Simulation summary

TiVW [P4/nmm]; LDA; density of states within about 0.2 eV of the Fermi level: 1.504 states/eV per atom
ordered Hf₀.₂Ti₀.₈C [No. 87], (110) slab, 9.8 Å film; PBEsol; density of states within about 0.2 eV of the Fermi level: 0.166 states/eV per atom
ordered Zr₀.₅Ti₀.₅Se₂ [No. 12], freestanding sheet, 1 layer; rev-vdW-DF2; density of states within about 0.2 eV of the Fermi level: 0.202 states/eV per atom
Ti6Al2C [Fm-3m], (111) surface, 18.9 Å film; LDA; density of states within about 0.2 eV of the Fermi level: 1.548 states/eV per atom; largest spin moment on one atom: 0.000 μB
GeNb₈ [No. 69], (110) slab, 8.3 Å film; r2SCAN+rVV10; density of states within about 0.2 eV of the Fermi level: 0.905 states/eV per atom
Y3RhNi [P21/m]; HISS; density of states within about 0.2 eV of the Fermi level: 0.549 states/eV per atom
BaPt₂Sb₂ [No. 12], (110) slab, 9.5 Å film; HSE03; density of states within about 0.2 eV of the Fermi level: 0.441 states/eV per atom
Ni4CuAl3 [P4/mmm], (110) surface, 10.2 Å film; r2SCAN; density of states within about 0.2 eV of the Fermi level: 0.524 states/eV per atom
CuNiV₂ [No. 123]; PBEsol; density of states within about 0.2 eV of the Fermi level: 0.947 states/eV per atom; mean Fermi velocity: 3.419 10⁵ m/s; shear modulus (Hill average): 73.38 GPa; Young's modulus (Hill average): 196.8 GPa; elastic constant C11: 366.6 GPa; elastic constant C12: 77.67 GPa
In₂Mg [No. 189], (101̄0) slab, 19.4 Å film; r2SCAN; density of states within about 0.2 eV of the Fermi level: 0.472 states/eV per atom
GaLa₆Sb₂, (101̄0)-oriented film, about 15 Å thick (on the ordered crystal's own axes), with Lu for the outermost La; HISS; density of states within about 0.2 eV of the Fermi level: 0.978 states/eV per atom
NbNi₂ [No. 63], (100) slab, 7.8 Å film; HSE06; density of states within about 0.2 eV of the Fermi level: 0.728 states/eV per atom
Ge₂OSc₄ [No. 139]; HSE06; density of states within about 0.2 eV of the Fermi level: 0.832 states/eV per atom
BaNiSi [Cmce], (001) surface, 11.3 Å film; PBEsol; density of states within about 0.2 eV of the Fermi level: 0.890 states/eV per atom
VWTaC3 [P3m1], (11-20) surface, 4.6 Å film; r2SCAN; density of states within about 0.2 eV of the Fermi level: 0.574 states/eV per atom
Co₈Rh [No. 139], (100) slab, 3.7 Å film; r2SCAN; density of states within about 0.2 eV of the Fermi level: 0.917 states/eV per atom; spin polarisation near the Fermi level: -68.57 %; largest spin moment on one atom: 2.170 μB
AgAl₇ [No. 166], (112̄0) slab, 5.7 Å film; SOGGA (remark: doubtful); density of states within about 0.2 eV of the Fermi level: 0.462 states/eV per atom
CrRhTi₂ [No. 123], (110) slab, 6.4 Å film; PBEsol; density of states within about 0.2 eV of the Fermi level: 1.093 states/eV per atom; spin polarisation near the Fermi level: -27.33 %; largest spin moment on one atom: 2.005 μB
Au₄CuGa [No. 65], (010) slab, 16.3 Å film; r2SCAN; density of states within about 0.2 eV of the Fermi level: 0.270 states/eV per atom
Co₂Ga₃Ti₃ [No. 189], (101̄0) slab, 11.4 Å film; PBEsol; density of states within about 0.2 eV of the Fermi level: 0.749 states/eV per atom
Ag₅Mg₄Zr [No. 123], (110) slab, 8.9 Å film; HSE06 (remark: doubtful); density of states within about 0.2 eV of the Fermi level: 0.497 states/eV per atom
AuGeLaZn₂ [No. 107]; r2SCAN; density of states within about 0.2 eV of the Fermi level: 0.389 states/eV per atom
Ag₄AuSn [No. 38], (010) slab, 9.2 Å film; HSE06; density of states within about 0.2 eV of the Fermi level: 0.246 states/eV per atom
Sr2Pd2Ga [C2/c]; r2SCAN; density of states within about 0.2 eV of the Fermi level: 0.299 states/eV per atom